* N,N′-dimethylethanimidamide adsorbed on the Co/Si-terminated CoSi$_2$(110) slab, HMe-amd: N,N'-dimethylacetamidine: rev-vdW-DF2 (remark: this method missed its lab check) adsorption energy E$_{ads}$ (negative = bound) -1.89 eV, ΔE$_f$ (vs. CH$_4$(g), NH$_3$(g), H$_2$(g)) 2.66 eV
* gallium mononitride (GaN), vacancy-O pair ($\mathrm{V_{N}}$–$\mathrm{O_{N}}$), spin-polarized, total moment 0 μB at charge state +2 and 1 μB at charge state +1, not the lowest-energy structure but a metastable one at charge state +2: DFT-HSE06 (remark: the pair isn't bound at some charges; such barriers missed their lab check, and real ones can be far lower) ΔE$_b$ for e⁻ capture (Marcus), initial charge state +2 0.00 eV, classical hole capture barrier at charge +1 from the configuration coordinate diagram 1.03 eV, nonradiative hole capture barrier in the Marcus approximation, charge state +1 before capture 0.99 eV
* tungstic oxide (WO$_3$) in P2$_1$/c, Br on the O site ($\mathrm{Br_{O}}$), Wyckoff site 4e with 2 W neighbors at an average distance of 1.97 Å, under the growth conditions most favorable to the defect, Δμ_Br = -1.08 eV and Δμ_O = -2.3 eV relative to the elemental phases: r²SCAN with HSE06 band edges + a hydrogenic model with r²SCAN's band mass (remark: not checked against measurements) defect formation energy ΔH$_D$,q (q = 0, E$_F$ = E$_V$) 2.58 eV
* bixbyite indium sesquioxide, Re on the In site ($\mathrm{Re_{In}}$), In site type: 6 × O at mean 2.19 Å, spin polarization 1 μB at q = +3 and 2 μB at q = +2: DD-r²SCAN (remark: the host also self-traps holes; from an extrapolated curve; such barriers missed their lab check, and real ones can be far lower) classical hole capture barrier at charge +2 from the configuration coordinate diagram 0.18 eV
* chlorinated monoclinic HfO2(-111), with 9.2 Cl per nm², reaction Hf* + 4 Cl* + CNCH3(g) → Hf vacancy + HfCl4(CNCH3)(g) at a top Hf atom (originally bonded to 4 O and 3 Cl), 1.31 nm² cell: rev-vdW-DF2//r²SCAN+rVV10 (remark: not checked against measurements; includes the strain of a crowded layer; may include a rearrangement of the surface) overall reaction energy per removed atom 0.01 eV
* monoclinic ZrO2 in P21/c, As on O's site, on the O site with 4 Zr neighbours at a mean 2.21 Å, net spin 1 μB at charge +4 and 0 μB at charge +3: DD-r²SCAN (remark: it has rearranged away from the named sites; one charge is never the lowest (negative U); such values missed their lab check) emission bandwidth at 0 K for electron capture by a center of charge +4 0.51 eV
* β-Si3N4(0001) with 6.0 NH2 and 6.0 NH per nm², reaction N-H* + SiBr4 → N-SiBr3* + HBr (first ligand exchange), 1.50 nm² cell: rev-vdW-DF2//r²SCAN+rVV10 (remark: r2SCAN+rVV10 missed its lab check on barriers; includes a rearrangement after desorption) overall activation energy (maximum energy increase from any state to any later state, including desorption) 0.32 eV
* HfZrO4 in P21, Pt on Hf's site, an ordered alloy: DFT-HSE06 lowest stable net charge -4 e
* pristine Co(0001), ordered monolayer of the carboxylic acid C7HF5O2 (R-COOH → RCOO* + ½ H2, R = pentafluorophenyl): rev-vdW-DF2 (remark: this kind of calculation missed its lab check) optimal packing density among 2.72, 3.17 and 3.81 (lowest energy per molecule) 3.81 molecules/nm²
* adsorbed TaCl$_5$ on Si-terminated TaSi$_2$(10-12) carrying 6.5 pre-adsorbed I per nm², 1.53 nm² surface supercell: optB88-vdW//rev-vdW-DF2 (remark: the same calculation in rev-vdW-DF2 missed its lab check on clean surfaces; the surface itself rearranges; an adsorbed state may be short-lived; the search may have missed a lower arrangement of the layer) adsorption energy E$_{ads}$ (negative = bound) -0.70 eV
* interstitial O atom near the interface of Al$_2$O$_3$ with Al$_{0.25}$Ga$_{0.75}$N(0001), 5.9 Å into the Al0.25Ga0.75N from interface 1, the Ga face, (0001), of Al0.25Ga0.75N against Al2O3, bonded to 1 Al + 3 Ga at charge +2, bonded to 1 Al + 2 Ga at charge -2: DFT-r2SCAN (remark: one site in one model; its depth differs with its charge; the same calculation in HSE06 missed its lab check) 0/-2 CTL relative to the Al$_{0.25}$Ga$_{0.75}$N VBM 2.35 eV
* bond-breaking step CH$_3$CH$_2$OH* → CH$_3$CHOH* + hydrogen adatom on iridium (111) with a preadsorbed CH$_2$CHCH$_2$ density of 2.9 nm⁻², 1.03 nm² surface supercell: rev-vdW-DF2 (remark: this method missed its lab check on clean surfaces' barriers; it binds differently on the clean surface) transition-state destabilization relative to the clean surface, both energies referenced to the gas (positive = less stable) 0.39 eV
* AlHCl(a) → AlCl(a) + H(a) on the Al-terminated (100) face of NiAl: RPBE//rev-vdW-DF2 (remark: this method puts whole depositions too far uphill) energy change of the surface reaction, each species adsorbed on its own -0.36 eV
* third intermediate in the aqueous cleavage of the Si-N bond of Si(NH2)2(OH)-N(SiH3)2 (a cluster model of silicon nitride) by F⁻ with NH4⁺, 3 further explicit waters, etchant at 1 mol/L, its parts already together, associative path; at this point: adduct: B3LYP-D4/C-PCM Si–N distance to the leaving group 1.823 Å, new Si–F bond length 1.769 Å, entering group–reaction centre–leaving group bond angle 179 deg
* polar tetragonal (P4mm) PbZr$_{0.5}$Ti$_{0.5}$O$_3$(001) slab between the (001) faces of two short-circuited gold electrodes, 16 cation planes thick, ending in (Zr,Ti)O2 below and PbO above, ordered alloy, fcc Au strained to fit the film, abrupt single-domain model: LDA on r²SCAN+rVV10 geometries (remark: not checked against measurements) excess energy of the P↑ state over the P↓ state -0.47 J/m^2
* 4-atom Rh cluster on θ-TaN(0001) terminated by one monolayer of NH in the next N positions, most stable cluster geometry obtained, surface reaction not included: DFT-PBEsol (remark: the same calculation in r2SCAN+rVV10 missed its lab check; rests on an intact structure that is metastable against reacting with the surface; an idealized termination) dissociation energy into adsorbed 2-atom and 2-atom clusters 2.72 eV
* C dangling bond (backed by three Si, a C adatom over a second-layer C) with added SH near the interface of SiO2 on the polar faces of 4H-SiC, in a-SiO$_2$ 0.4 Å from interface 1, the Si-face 4H-SiC(0001)/a-SiO$_2$ interface: HISS (remark: one site in one model; a lower structure may be missing; the passivant also bonds to other atoms; the defect moves or rebonds away from this site; a nearby site is lower; a lower state of another sort isn't counted; its depth differs with its charge; the same calculation in HSE06 missed its lab check) E(+1/0) − E$_V$ in terms of the 4H-SiC valence band edge 2.41 eV
* F–Si(100)(2×1) with one Si–F bond per dimer atom, O atom (in CH2O2; bonded to C, and to Si of the surface) of reacted HCOOH (inserted into a surface Si-Si bond), adsorbed at an areal density of 0.85/nm²: r²SCAN on r²SCAN+rVV10 geometries (remark: other products may be lower) Bader charge on O in the ground state -1.39 e, O Bader charge (core-hole state, incl. hole charge) -0.81 e, core-hole-induced increase in the adsorbate's Bader electron count (overestimates CT) 0.31
* unbroken Si-O bond near the HfO$_2$/SiO$_2$/Si$_{0.75}$Ge$_{0.25}$(001) interface (Si$_{0.75}$Ge$_{0.25}$ strained to Si), 1.7 Å into the amorphous SiO2 from interface 1, the upper (001) face of Si0.75Ge0.25 against SiO2, total charge 0, reaction: among the atoms of Si-O + H2O, a step that breaks Hf-O and O-H and forms O-H and Si-O: r²SCAN+rVV10 + transition-state theory with a kT/h prefactor (remark: one path at one site in one model; a more direct path may be much lower; an end point may not be fully relaxed; not checked against measurements) log10 of the zero-point-energy-corrected forward reaction frequency in Hz (s⁻¹) at 125 °C -24.1, log10 of the zero-point-energy-corrected forward reaction frequency in Hz (s⁻¹) at 400 °C -8.8, log10 of the backward rate constant in s⁻¹, including ZPE correction, at 125 °C 5.7, log10 of the backward rate constant in s⁻¹, including ZPE correction, at 400 °C 8.9
* amorphous In-Zn-O with In:Zn = 2:1, O atom (bonded to 2 In and 2 Zn; 3.54 Å from the defect) (the higher in coupling of 2 such) at an O vacancy holding two H (charge +2; as one H on metal and a hydroxyl; the missing O was bonded to 4 In; nearest metals In at 2.1 Å, In at 2.3 Å, In at 2.3 Å, In at 2.7 Å and Zn at 3.7 Å): DFT-r2SCAN (remark: such values missed their lab check; a learned potential made the glass) ¹⁷O quadrupole coupling constant (C_Q) 1.78 MHz, quadrupole asymmetry parameter η 0.24
* NiCl$_2$* + H* → NiCl* + HCl* on NiSi$_2$(111) (Si termination, precovered with 7.8 H per nm²), 1.15 nm² surface supercell: optB88-vdW//rev-vdW-DF2 (remark: the same calculation in rev-vdW-DF2 missed its lab check on clean surfaces' barriers; an adsorbed state may be short-lived; the layer rearranges into a higher form than its reference, and a lower one may exist) E$_a$ of the reverse step, with the products adsorbed apart as the reference 0.96 eV
* a shorted capacitor of polar (Pca21) Hf0.5Zr0.5O2 (001) between Mo(110) electrodes, 8 cation planes thick, ordered alloy, at -2% biaxial strain, bcc Mo strained to fit the film, abrupt single-domain model, polarization counted from cubic fluorite: RPBE on r²SCAN+rVV10 geometries (remark: the same calculation in r2SCAN+rVV10 missed its lab check; includes any change in the interface's bonding) change in electron Schottky barrier height on polarization reversal (P away from minus toward the electrode) -0.24 eV
* 2H-MoTe2 (P63/mmc) with Se on 6.25% of the Te sites (1.6×10²¹ cm⁻³), bulk layered crystal, periodic array of neutral dopants, at the undoped r2SCAN+rVV10 lattice, no spin-orbit coupling: HSE06 on r²SCAN+rVV10 geometries (remark: not checked against measurements) ΔE$_{VBM}$ (doped minus undoped, host cores aligned) 0.018 eV, unfolded spectral weight of the valence band maximum 98 %, projection of the VBM state onto Se 2.3 %, doping-induced conduction band edge shift (aligned at the host cores) 0.013 eV, spectral weight retained by the conduction band edge 87 %, Se share of the CB edge 1.0 %
* gaseous Ni(OH)(iPr-amd), name: (N,N'-diisopropylacetamidinato)(hydroxo)nickel: r²SCAN-D4//ωB97X-D3(BJ) (remark: not checked against measurements) vertical ionisation energy (VIE) 7.24 eV, adiabatic electron affinity 0.86 eV, first VDE of the corresponding monoanion 1.25 eV
* a-InGaZnO (In:Ga:Zn = 4:1:1), Ga atom (bonded to 4 O; 3.96 Å from the defect) at an O vacancy (charge 0; the missing O was bonded to 3 In and 1 Zn; nearest metals In at 1.9 Å, In at 2.2 Å, Zn at 2.5 Å, In at 2.6 Å and Ga at 3.2 Å): LAK on r²SCAN geometries (remark: such values missed their lab check; a learned potential made the glass) C_Q(⁷¹Ga) 22.3 MHz
* Zn-on-Hf substitutional defect near the amorphous HfO$_2$/amorphous In$_3$GaZn$_2$O$_8$ heterointerface, a-HfO$_2$ side, 1.7 Å from interface 2, site with 6 O nearest neighbors: HISS (remark: one site in one model; a metastable level in HSE06; involves a charge at which the stack's own anions bond to each other; the same calculation in HSE06 missed its lab check) +1/0 CTL referenced to the VBM of amorphous In$_3$GaZn$_2$O$_8$ 1.28 eV, 0/-1 CTL referenced to the VBM of amorphous In$_3$GaZn$_2$O$_8$ 2.61 eV
* bilayer of GaSe-type GaInTe2 (Te-Ga-In-Te from the bottom) in AbbA BaaB stacking, sites labeled bottom to top, uppercase for anions and lowercase for cations: r²SCAN+rVV10 (remark: not checked against measurements) change in electrostatic potential from the bottom vacuum to the top vacuum -235.1 mV, transferred electron density Δn (bottom layer → top layer) -0.36 ×10¹² cm⁻²
* beta-gallia in C2/m, Zn-Ti pair ($\mathrm{Zn_{Ga}}$–$\mathrm{Ti_{Ga}}$), charge +1, spin 1/2, on the Ga site with 4 O at a mean 1.84 Å and the Ga site with 6 O at a mean 2.00 Å, about C1 symmetry, nucleus: O with 2 Ga at 1.91 to 2.04 Å and 1 Zn at 1.99 Å, with the most spin: r²SCAN on HSE06 geometries eQV_zz/h at the ¹⁷O nucleus -7.58 MHz, site spin magnetisation (Voronoi-cell integration) 0.626 electrons
* bare Ru(0001) surface, band of the skeletal bend at N bonded to two C and Ru (mixed with the skeletal bend at Ru bonded to N and 9 Ru; one mode per cell) at the reacting site after the step SiH3(NiPr2) → SiH3* + NiPr2*, 1.0 nm² supercell: rev-vdW-DF2 (remark: not checked against measurements; the product may have lower forms) IR intensity per cell with the field normal to the surface 1.2 km/mol
* amorphous InGaZnO$_4$, Ga atom (with a share of the trapped electrons; neighbours O at 1.92, 1.93 and 2.00 Å; H at 1.96 Å; nearest metal Ga at 2.49 Å; 1.47 Å from the defect) at an O vacancy holding one H (charge -1; as H on metal; the missing O was bonded to 2 Ga and 1 Zn; nearest metals Ga at 1.5 Å, Ga at 1.5 Å, Zn at 2.0 Å, Zn at 3.8 Å and In at 3.8 Å): DFT-r2SCAN (remark: a learned potential made the glass; metals trap two of the electrons, and in HSE06 such forms are almost never as stable as charge +1) n$_s$(defect) − n$_s$(no defect) within the same atom's sphere 0.05
* reaction Ni(CH2CHCH2)(Cp)* → Ni(CH2CCH2)(Cp)* + H* on Ni-terminated δ-Ni2Si(100) (axes b < a < c) precovered with 4.8 I per nm², 1.05 nm² surface supercell: harmonic transition-state theory on optB88-vdW//rev-vdW-DF2 (remark: the same calculation in rev-vdW-DF2 missed its lab check on clean surfaces' barriers; the barrier may be too high, as the path starts above the reactants' lowest state; the layer rearranges into a higher form than its reference, and a lower one may exist; a lower path may have been missed; may be too fast, as any rise to the separated fragments isn't counted) log₁₀ of the forward rate constant k$_f$ (s⁻¹) at 200 °C 1.2, log₁₀ of the forward rate constant k$_f$ (s⁻¹) at 300 °C 3.3, log₁₀ of the forward rate constant k$_f$ (s⁻¹) at 400 °C 4.8
* Cl-terminated Ge(001)-(2×1), neutral Te atom on Ge's site, surface cell area 1.28 nm²: RPBE//r²SCAN+rVV10 (remark: r2SCAN+rVV10 missed its lab check) segregation energy from the ninth atomic layer to the top atomic layer, with that site's Cl released to the gas as ½ Cl$_2$, negative if favourable -0.52 eV